First-principles data

Within rev-vdW-DF2//r2SCAN+rVV10, the reaction SiMe3(NEt2) → SiMe3* + NEt2* (SiMe3(NEt2) = (diethylamino)trimethylsilane) on clean (100) surface of TiN (1.16 nm² cell) (remark: not checked against measurements) is found to have a reaction energy from the separated reactants to the adsorbed products, with the surface annealed of -0.05 eV.
Within LDA on PBEsol geometries, the amorphous phase of Ta₅₄C₃₆N₁₀ (melt-quenched) (remark: some light atoms bonded to each other; one sample is partly crystalline; a learned potential made the glass) is found to have an electronic density of states at the Fermi energy of 0.36 states/(eV atom).
One CH4 molecule in SiO₂ glass of ordinary density modelled by the bond-switching method (at one cell's bottleneck, in a ring of 7 Si and 7 O atoms, centred 2.23 Å from the nearest atom of the undisturbed glass, closest contact H to O 1.95 Å, at the transition state) was studied in r2SCAN+rVV10 (remark: the glass is a bond-switching model), where its 7th highest guest harmonic frequency in the frozen-host approximation equals 1370 1/cm, its 8th highest guest harmonic frequency in the frozen-host approximation equals 1350 1/cm, its 9th highest guest harmonic frequency in the frozen-host approximation equals 1320 1/cm, its 10th highest guest harmonic frequency in the frozen-host approximation equals 550 1/cm, its 11th highest guest harmonic frequency in the frozen-host approximation equals 400 1/cm and its 12th highest guest harmonic frequency in the frozen-host approximation equals 350 1/cm.
CH₃CH₂CH₂C(a) → CH₂CH₂CH₂C(a) + H(a) on the Ir(111) facet was studied in optB88-vdW//rev-vdW-DF2 (remark: the same calculation in rev-vdW-DF2 missed its lab check), where its barrier height from the adsorbed reactant to the transition state equals 0.77 eV.
Within DFT-LDA, polar orthorhombic (Pca21) ZrO2 with Nd on 6.25% of the cation sites and compensating vacancies on 1.56% of the O sites (stress-free, one quasi-random Zr30Nd2O63 cell, uniform polarization reversal with the polar and spacer layers swapping roles) (remark: the same calculation in r2SCAN+rVV10 missed its lab check; real films switch at far lower fields) is found to have an intrinsic coercive field from the maximum slope of the switching path, forward of 7.2 MV/cm and an intrinsic coercive field from the maximum slope of the switching path, backward of 5.5 MV/cm.
The reaction Si-C + NH3 → Si-NH2 + H-C of one molecule with one Si-C bond in amorphous SiOC (9 at.% C, no H, modeled as Si₄₂C₁₀O₆₄) (at one 1.97 Å bond picked as typical, with the attacked Si bonded to 3 O and 1 C, and the leaving C to 4 Si at angles of 100°, 110° and 111° to the bond) was studied in r2SCAN+rVV10 (remark: this method missed its lab check on reaction energies; the glass is a bond-switching model; other bonds change too), where its free energy change of the reaction at 25 °C with every gaseous species at 1 bar equals 0.96 eV, its free energy change of the reaction at 400 °C with every gaseous species at 1 bar equals 1.66 eV and its free energy change of the reaction at 900 °C with every gaseous species at 1 bar equals 2.57 eV.
a bilayer of MoSSe (S-Mo-Se from the bottom) on MoSe2 midway between AbA BaB and AbA CbC stacking (sites lettered from the bottom, anions in capitals, strained to a common lattice) was studied in r2SCAN+rVV10 (remark: not checked against measurements), where its energy measured from that of the AbA BaB registry equals 20.41 meV per unit cell, its interlayer distance between facing atomic planes equals 3.290 Å and its electrostatic potential difference (vacuum above minus vacuum below) equals 645.7 mV.
Within HSE06-D3(BJ)//r2SCAN+rVV10, the etch reaction InF3(s) + 2 HNMe2(g) → InF(NMe2)2(g) + 2 HF(g) of InF₃(s) (space group R-3c) (remark: only r2SCAN+rVV10 has a lab check's verdict) is found to have an energy of the overall reaction per atom removed of 4.17 eV.
The etch step *In + *OH + HBr(g) → *In-Br + H2O(g) (HBr turning OH into H2O, with its Br going to In; once the site has reacted with 1 HBr) on clean amorphous InGaZnO₄ surface (1.16 nm² cell) was studied in transition-state theory on RPBE//r2SCAN+rVV10 (remark: not checked against measurements; one patch of a glass that a learned potential made; the reference surface relaxed to a lower form), where its log10 r (r in s⁻¹ per free site) from the gas phase at 1 Torr, 25 °C equals -0.3, its log10 r (r in s⁻¹ per free site) from the gas phase at 1 Torr, 250 °C equals 0.7, its log10 r (r in s⁻¹ per free site) from the gas phase at 1 Torr, 600 °C equals 1.4 and its log10 k_ads→TS (s⁻¹) at 25 °C, adsorbed state as reactant equals 7.6.
The etch step (*Si)2(*SiF)SiF + HF(g) → (*Si)2SiF2 + *SiHF (HF breaking the Si-Si dimer bond; biaxially strained by -2%) on silicon (100) surface in the 2×1 reconstruction with one fluorine atom at each end of every dimer (1.14 nm² cell) was studied in r2SCAN+rVV10 (remark: this method missed its lab check on barriers), where its activation energy E_a with respect to the adsorbed reactant state equals 1.56 eV, its TS energy relative to isolated reactants equals 1.13 eV, its E_a (reverse) equals 2.73 eV and its overall barrier height (largest energy of any state relative to any preceding state) equals 1.56 eV.
w-GaN with 41.7% Sc on the cation sublattice, ordered as complete columns parallel to c (stress-free, Ga28Sc20N48 cell, uniform polarization reversal through the layered hexagonal structure) was studied in r2SCAN+rVV10, where its half of the polarisation reversal 2P_s along the c-axis equals 110.2 μC cm⁻², its anion switching displacement relative to the cations (mean) equals 1.125 Å and its average dynamical charge per anion along the switching path equals -3.04 e.
Within detailed balance with unit sticking on r2SCAN+rVV10//rev-vdW-DF2, NO on Mo(321) (remark: the same calculation in rev-vdW-DF2 missed its lab check on binding energies; some starts fell apart, so it may be short-lived) is found to have a log10 of the rate constant for desorption in s⁻¹ at 200 °C of -22.6, a log10 of the rate constant for desorption in s⁻¹ at 300 °C of -15.7 and a log10 of the rate constant for desorption in s⁻¹ at 400 °C of -10.9.
Within HSE, a complex of a vacancy on the Si sublattice and a H interstitial in 3C-silicon carbide (space group No. 216) (3C polytype, charge -1, spin 1, about C3v symmetry, nucleus: C with 1 H at 1.10 Å and 3 Si at 1.86 Å, 3.31 Å from the atom with the most spin) is found to have a smallest-magnitude principal value of the ¹³C hyperfine tensor of -5.84 MHz, an intermediate-magnitude principal value of the ¹³C hyperfine tensor of -5.84 MHz, a ¹³C hyperfine principal value A_zz (largest in magnitude) of -6.18 MHz and a core-polarization contribution to the ¹³C isotropic hyperfine coupling constant of -0.43 MHz.
Within HSE, a Si atom (bonded to 4 O at 1.60 to 1.63 Å; 4.6 Å into the amorphous SiO2 from the interface) in a stack of Si(110) with an overlayer of SiO₂ (model 2) (remark: one small model of the interface) is found to have an IAO atomic charge of silicon in the electronic ground state of 1.84 e.
A Br atom (bonded to Al of the surface) of reacted HBr (split into Br (on Al) and H (on O)) on bare α-Al2O3(0001) (coverage 0.73 per nm²) was studied in r2SCAN ΔSCF on r2SCAN+rVV10 geometries (remark: its lab check passed, but had no case like this; other products may be lower), where its Br 3d5/2 XPS peak position on a binding-energy scale zeroed at the adsorbate-free surface's vacuum level and calibrated with one measured line equals 73.92 eV.
one H sitting in an O vacancy of amorphous In-Zn oxide having In:Zn = 1:5 (mean over sites, Fermi level at the conduction band minimum, against ½O2 and ½H2) was studied in DD-PBE0 (remark: a learned potential made the glass; not checked against measurements; some of its traps are shallow in r2SCAN, and may ionise in a larger cell), where its E^f (q = -1) equals 4.20 eV.
Within CCSD(T)//ωB97X-D3(BJ), gaseous CHCl2I (name: dichloroiodomethane) is found to have a first vertical ionization energy of 9.85 eV and an adiabatic ionization energy of 9.80 eV.
adsorbed HfBr₄ on the hydroxylated (-111) surface of monoclinic ZrO₂, with 4.5 bridging OH groups per nm² (coverage 0.75 per nm², intact) was studied in r2SCAN+rVV10 (remark: a bond of the surface opens), where its net charge of the adsorbed species by Bader partitioning equals -0.13 e and its ΔE_vac on adsorption equals 1.24 eV.
Within RPBE ΔSCF on r2SCAN+rVV10 geometries, an O atom (bonded to C, and to Al of the surface; one of 2 alike) of intact adsorbed Mo(CO)6 on bare NiAl (110) substrate (coverage 1.08 per nm²) (remark: not checked against measurements; at best metastable, as a reacted form is lower) is found to have a shift in oxygen 1s binding energy, referred to the vacuum level by adding the adsorbate-free surface's work function, from that of oxygen bonded to carbon in molybdenum hexacarbonyl vapor of -3.32 eV.
H_i near the a-HfO₂/a-InGa₃Zn₂O₈ interface (1.4 Å into the amorphous InGa3Zn2O8 from interface 1, bonded to 1 O at charge +1, bonded to 1 In + 1 Zn at charge -1) was studied in HSE (remark: one site in one model; a metastable level; includes a wider rearrangement of the stack; this method missed its lab check), where its thermodynamic transition level ε(0/-1) relative to the valence band maximum of amorphous InGa₃Zn₂O₈ equals 1.62 eV, its CTL (0/-1) depth below the a-InGa₃Zn₂O₈ CBM equals 1.24 eV, its thermodynamic transition level ε(0/-1) relative to the valence band maximum of amorphous HfO₂ equals 1.10 eV and its CTL (0/-1) depth below the a-HfO₂ CBM equals 4.46 eV.
gaseous Rh(EtCp)(CO) (name: carbonyl(ethylcyclopentadienyl)rhodium) was studied in binary-encounter-Bethe (BEB) theory on Hartree-Fock orbitals with an ωB97M-V threshold (remark: not checked against measurements; Hartree-Fock's electronic state may differ from DFT's; a ground state's spin is unsure), where its total electron ionization cross section at 8 eV equals 0.332 Å², its total electron ionization cross section at 10 eV equals 0.988 Å², its total electron ionization cross section at 12 eV equals 2.01 Å², its total electron ionization cross section at 15 eV equals 4.10 Å², its total electron ionization cross section at 20 eV equals 8.70 Å² and its total electron ionization cross section at 30 eV equals 16.0 Å².
The reaction Mg* + F* + Ga(NMe2)3(g) → Mg(NMe2)* + GaF(NMe2)2(g) at a top Mg atom (originally bonded to 5 F) on MgF₂(110) surface (1.58 nm² cell) was studied in ωB97M-V//r2SCAN+rVV10 (remark: not checked against measurements), where its reaction energy of the ligand's uptake equals 1.72 eV.
An O atom (bonded to 1 Ga and 3 Zn at 1.87 to 1.98 Å) in amorphous InGaZnO_x (In/Ga/Zn molar ratio 1/3/2) (defect-free, quenched sample 1) was studied in HSE06 on r2SCAN geometries (remark: such values missed their lab check; a learned potential made the glass), where its nuclear quadrupole coupling constant C_Q of ¹⁷O equals 2.17 MHz.
The reaction Si-O + H2O → Si-OH + H-O of one molecule with one Si-O bond in Si₃₆F₈O₆₈ model of FSG (SiOF) containing 7 atom % F (at one 1.63 Å bond picked for a low transition state and for a low product, with the attacked Si bonded to 4 O, and the leaving O to 2 Si at an angle of 123° to the bond, at the transition state) was studied in r2SCAN+rVV10 (remark: the glass is a bond-switching model), where its ν_imag (rest of the glass frozen) equals 657 1/cm, its Si(attacked)–O(leaving) distance equals 2.06 Å, its r(Si_attacked–O_molecule) equals 1.76 Å, its distance d(O–H) between the molecule's O and the H being transferred equals 1.12 Å and its r(leaving O···transferred H) equals 1.31 Å.
a free-standing (111) film of 5 cation layers cut from polar orthorhombic (Pca21) Hf0.5Zr0.5O2 (polar axis c, Hf and Zr in alternate planes, with 1 HCl taken up on each face per 45 Å² cell) was studied in r2SCAN+rVV10 (remark: not checked against measurements), where its interlayer spacing between cation layers 1 and 2 (numbered from the positively polarized surface) equals 2.907 Å, its interlayer spacing between cation layers 2 and 3 (numbered from the positively polarized surface) equals 2.974 Å, its interlayer spacing between cation layers 3 and 4 (numbered from the positively polarized surface) equals 2.976 Å and its interlayer spacing between cation layers 4 and 5 (numbered from the positively polarized surface) equals 2.959 Å.
Within r2SCAN+rVV10, single Sn atom on free-standing ML h-BN with an N-rich 5-7 tilt grain boundary (N-N bonds, misorientation 21.8°) (where it lands from below) is found to have an atoms-in-molecules (AIM) charge on Sn of 1.23 e, a Hirshfeld magnetic moment of Sn of 0.00 Bohr magnetons, a net magnetic moment (spin) of 0 Bohr magnetons and a shortest Sn-N distance of 2.06 Å.
Within HSE06 on r2SCAN geometries, a Zn atom (bonded to 4 O at 1.93 to 2.05 Å) in amorphous oxide of Ga and Zn in the atomic ratio 1:5 (defect-free, quenched sample 1) (remark: such values missed their lab check; a learned potential made the glass) is found to have a ⁶⁷Zn quadrupolar coupling constant C_Q of 23.6 MHz.
Within RPBE, ScCo2Si2 (space group I4/mmm) (remark: not checked against measurements) is found to have a ballistic conductance per unit area across the (001) plane of 0.623 ×10¹⁵ S/m², a ballistic conductance per unit area across the (100) plane of 0.459 ×10¹⁵ S/m², a ballistic conductance per unit area across the (110) plane of 0.444 ×10¹⁵ S/m², a ballistic conductance per unit area across the (101) plane of 0.483 ×10¹⁵ S/m², a ballistic conductance per unit area across the (111) plane of 0.469 ×10¹⁵ S/m² and a direction-averaged specific Sharvin conductance of 0.518 ×10¹⁵ S/m².
An In atom (neighbours O at 2.11, 2.12, 2.14 and 2.16 Å; nearest metal Zn at 2.84 Å; 1.92 Å from the defect) with the most spin in its sphere at an O vacancy (charge +1; the missing O was bonded to 3 In and 1 Zn; nearest metals In at 1.9 Å, Zn at 2.2 Å, In at 2.3 Å, In at 2.4 Å and Ga at 3.3 Å) in amorphous InGaZnO_x (In/Ga/Zn molar ratio 2/1/1) was studied in r²SCAN (remark: a learned potential made the glass; this form is never the stable one in HSE06), where its site-projected s spin magnetisation (PAW sphere) equals 0.091 electrons, its α minus β p-electron population in the atom's PAW sphere equals 0.071 electrons and its l = 2 spin population in the atom's PAW augmentation sphere equals 0.009 electrons.
the gas-phase dissociation SiH3(iPr-amd) → SiH3 + iPr-amd (iPr-amd: N,N'-diisopropylacetamidinato) was studied in B2GP-PLYP-D3(BJ)//ωB97X-D3(BJ) (remark: not checked against measurements), where its energy required to break the bond at T = 0 K equals 3.97 eV.
An In atom (bonded to 5 O at 2.06 to 2.26 Å) in amorphous InGaZnO_x (In/Ga/Zn molar ratio 2/2/1) (defect-free, quenched sample 3) was studied in r²SCAN (remark: such values missed their lab check, which had only other elements; a learned potential made the glass), where its ¹¹⁵In NMR quadrupolar coupling parameter C_Q equals 282 MHz and its quadrupolar asymmetry parameter η_Q equals 0.61.
Within GGA-PBEsol, La₅Ni₆In₁₁ (space group No. 65) (r2SCAN structure, axes c < a < b) is found to have a resistivity–mean free path product for transport along a, constant-λ approximation of 66.3 ×10⁻¹⁶ Ω m², a product of bulk resistivity and electron mean free path for current along b, with constant mean free path of 66.5 ×10⁻¹⁶ Ω m², a product of bulk resistivity and electron mean free path for current along c, with constant mean free path of 21.3 ×10⁻¹⁶ Ω m² and a resistivity-mean free path product ρλ in the constant-λ approximation (from the orientationally averaged conductivity) of 39.0 ×10⁻¹⁶ Ω m².